Computed values

compound; space group; system; method; surface energy per unit area [J m-2]
Ir2AlO6; Pbcn; (210) face; r²SCAN; 1.60
AlSb; F-43m; (110) surface; r2SCAN+rVV10; 0.77
Pt6Ni5; R-3m; (0001) face; r²SCAN; 1.12
Zn3Na4Se5; Pnma; (015) face; r²SCAN; 0.43